Q: What does DFT (r2SCAN) give for DyCoGa5 [P4/mmm, No. 123]?
A: The states at the Fermi level per eV per atom of its element (Dy 5d) is 0.28, the states at the Fermi level per eV per atom of its element (Co 3d) is 0.50, the states at the Fermi level per eV per atom of its element (Ga 4s) is 0.030 and the states at the Fermi level per eV per atom of its element (Ga 4p) is 0.16.